First-principles data

| Compound | Space group | Case | Method | Remark | Result |
|---|---|---|---|---|---|
| tetragonal CdIn2O4 | I4_1/amd | Ta atom occupying a Cd lattice site (Ta_{Cd}), 1 in 4 | r²SCAN | - | unit-cell parameter a 6.599 Å; cell parameter along the c axis 9.346 Å; average distance from the dopant site to its 4 nearest neighbors 1.881 Å; change in average atomic volume 3.675 % |
| triclinic ordered Ge2Sb2S2.5Te2.5 | P1 | Cl atom occupying a S lattice site (Cl_{S}) (site 4 of 5), 1 in 10 | GGA-PBEsol | doubtful: it includes the strain energy of another functional's geometry | energy of substitution -0.1 eV |
| trigonal Rb3SeTe2 | P3 | - | PBEsol+D3(BJ) | - | calculated VBM–CBM gap 0.5 eV |
| moncheite (PtTe2) | - | Na atom occupying a Pt lattice site (Na_{Pt}), 1 in 9 | GGA-PBEsol | - | energy of substitution 1.3 eV |
| trigonal ordered WS0.5SeTe0.5 | P3m1 | neutral Se antisite on the W site (Se_{W}) (next to 3 S and 3 Se), 24-atom cell, from the pure elements | optB88-vdW | doubtful: it includes the strain energy of another functional's geometry | defect formation energy 5.3 eV |
| tetragonal Co3Ir2 | I4/mmm | - | DFT-LDA | doubtful: it includes the strain energy of another functional's geometry | formation enthalpy 0.1 eV per atom |
| tetragonal Au12Cu3Zn | P4/mmm | In atom occupying an Au lattice site (In_{Au}) (site 3 of 5), 8.33% In | r²SCAN-L | - | mean density of states in a window of roughly ±0.4 eV centred on E_F 0.299 states/eV per atom |
| orthorhombic CuLa3 | Pnma | Sr atom occupying a La lattice site (Sr_{La}) (15-fold site), 1 in 24 | GGA-PBEsol | - | mean density of states in a window of roughly ±0.4 eV centred on E_F 1.309 states/eV per atom |
| trigonal AsP2S6 | P-31m | - | r²SCAN+D3(BJ) | - | calculated VBM–CBM gap 0.0 eV |
| hexagonal Ag3CuIn3(10-11) slab | P6_3/mmc | 7.6 Å film | HSE | doubtful: it includes the strain energy of another functional's geometry | surface energy 0.7 J m-2 |
| monoclinic N4Ti3V2(110) slab | C2/m | 11.1 Å film | DFT-LDA | doubtful: it includes the strain energy of another functional's geometry | surface energy 3.8 J m-2 |
| trigonal AgCu2In2Ni(11-20) slab | P3m1 | 6.6 Å film | r²SCAN | doubtful: the cell's symmetry or starting geometry may have kept it from a lower structure | surface energy 1.0 J m-2 |
| orthorhombic CrTa5 | Cmmm | - | GGA-PBEsol | - | V/N 17 Å³ per atom |
| rhombohedral AsGa2N | R3m | neutral N-site vacancy (V_{N}), 28-atom cell, from the pure elements | DFT-LDA | doubtful: it includes the strain energy of another functional's geometry | defect formation energy 0.7 eV |
| TiRu4Al3 | I4/mmm | neutral Ti vacancy, 32-atom cell | rev-vdW-DF2 | - | mean density of states in a window of roughly ±0.4 eV centred on E_F 0.854 states/eV per atom |
| rhombohedral ordered Cd0.8Hg0.2S0.8Se0.2(11-20) slab | R3m | 6.2 Å film | HISS+SOC | - | CBM depth below vacuum 3.8 eV |